With rev-vdW-DF2, we obtain for solid Ni(C14H14) (C14H14 has SMILES C(=CCc1cc[cH-]c1)Cc1cc[cH-]c1) (molecular crystal, space group P21/c, 8 formula units per primitive cell) an average Ni–C bond length of 2.169 Å, a smallest intermolecular C–H separation of 2.64 Å, a smallest intermolecular H–H separation of 2.23 Å, a smallest intermolecular C–C separation of 3.46 Å and a smallest intermolecular Ni–C separation of 4.09 Å.